DFT results

1. TiMo2N3 (P63/mmc): DFT-PBE mean density of states in a window of roughly ±0.4 eV centred on EF 0.373 states/eV per atom, E − E(P-3m1 ordering) -3.142 meV atom⁻¹